- clean (110) surface of molybdenum, reaction [C4H9S]* + MoCl5 → Cl* + [C4H9S]MoCl4* at a full inhibitor layer of butanethiol (bound by BuSH → C4H9S* + ½ H2; 5.9 per nm²), 1.54 nm² periodic slab model: optB88-vdW//r2SCAN+rVV10 (remark: not checked against measurements) final-state energy with products adsorbed, relative to reactants at infinite separation -0.35 eV, energy of the separated products relative to the separated reactants 1.03 eV
- bond scission of adsorbed CH₃O that gives CH₃* and O* on ruthenium (0001): r2SCAN+rVV10//rev-vdW-DF2 (remark: not checked against measurements) ΔE of reaction with adsorbates at infinite separation -1.16 eV
- amorphous SiO2 with 4.1 OH per nm², reaction O-H* + (O)2AlEt* → (O)3Al* + C2H6 (later ligand exchange; following O-H* + AlEt3 → O-AlEt2* + C2H6 and then O-H* + O-AlEt2* → (O)2AlEt* + C2H6; the grafted Al is bonded to two O of the surface), 1.45 nm² cell: r2SCAN+rVV10 (remark: not checked against measurements; may be largely strain; one patch of a glass that a learned potential made) overall reaction energy, products separated 0.84 eV
- elementary step CN* -> C* + N* on the Rh(111) surface: rev-vdW-DF2 (remark: not checked against measurements) ΔE of reaction with adsorbates at infinite separation -0.47 eV